Computed values

| Compound | Symmetry | lab value | Method | Remark | Calculated Eg [eV] |
|---|---|---|---|---|---|
| ordered ZnTe0.5Se0.5 | Cm | ZnTe0.5Se0.5 (alloy, F-43m): band gap = 2.3 eV | HSE06 | - | 2.1 |
| Sr3FeTiO7 | I4mm | - | HSE06 | - | 0.0 |
| Zn2MnTeO6 | C2/c | - | HSE06 | - | 1.9 |
| MgMnInCl5 | C2/c | - | r2SCAN+U+rVV10 | - | 3.6 |
| ZrTi5Co6 | Cmmm | - | r²SCAN | - | 0.0 |
| SrAm2(PO4)2 | R-3m | - | HSE06 | - | 2.5 |
| UReB4 | Pbam | - | r²SCAN | - | 0.0 |
| Fr2AsBr5 | I4mm | - | HSE06 | - | 3.4 |
| Fr2Tl3F5 | C2/m | - | HSE06 | - | 3.7 |
| Hg2InSe | C2/m | - | HSE06 | - | 0.0 |
| Y2FePt4Si3 | P-4m2 | - | r²SCAN | - | 0.0 |
| Na2TaVSe4 | P-6m2 | - | HSE06 | - | 0.1 |
| Li2MnI5 | Cm | - | HSE06 | - | 0.6 |
| ScPt2 | I41/amd | ScPt2 (Laves, Fd-3m): band gap = 0 eV (a metal, no gap) | r²SCAN | - | 0.0 |
| Rb2LiCl3 | Cmcm | - | HSE06 | - | 6.6 |
| NaAgSbBr6 | P312 | - | r2SCAN+rVV10 | - | 0.0 |
| BaHf15O31 | P1 | - | r²SCAN | - | 4.6 |
| Zn2SnS4 | I-42m | - | HSE06 | - | 2.8 |
| Na3Y3NpS8 | R-3m | - | HSE06 | - | 3.1 |
| Rh2Pt8Zn | C2/m | - | HSE06 | - | 0.0 |
| CuIrTaO6 | Pc | - | r2SCAN+U | - | 0.5 |
| HfTi2Ni2Pd2As4 | Pm | - | HSE06 | - | 0.0 |
| V4Rh5Sb5 | I-4 | - | HSE06 | - | 1.2 |
| Rb2Tl2Te3 | C2/m | - | HSE06 | - | 0.2 |
| Rh3VS4 | P-43m | - | r²SCAN | - | 0.0 |
| Li2Sr3Mg2Bi4 | P-3m1 | - | r2SCAN+rVV10 | - | 1.1 |
| SrPtGeSi | Cmcm | - | HSE06 | - | 0.0 |
| CaMg2ZnF8 | Cmmm | - | HSE06 | - | 8.2 |
| Pr2AuP3 | Pnma | - | HSE06 | 4f levels left out | 0.0 |
| Na2MnZr2Te6 | C2/m | - | HSE06 | - | 0.8 |
| Ag2BeSiO4 | Pca2_1 | - | HSE06 | - | 2.3 |
| C7H7IN2O3 | P-1 | - | HSE06 | - | 2.4 |